r²SCAN predicts that the Ta-Ru compound Ta₂Ru₃ in P2/m has a formation enthalpy of -0.41 eV atom⁻¹.

r2SCAN+rVV10 gives the tungsten zinc arsenide WZn₃As₄ in P4̄3m a formation enthalpy of -0.07 eV atom⁻¹.

r²SCAN gives the niobium chromium carbide Nb₂Cr₄C₃ in P4/nmm a formation enthalpy of -0.24 eV atom⁻¹.

r²SCAN gives the cobalt scandium vanadium nitride CoSc₂VN₄ in C2/m a formation enthalpy of -1.23 eV atom⁻¹.